First-principles data

With optB88-vdW, we obtain for a (100)-oriented AuInTe2 surface (space group P2_1) (20.5 Å thin film) (remark: doubtful: it includes the strain energy of another functional's geometry) a surface energy of 0.19 J/m².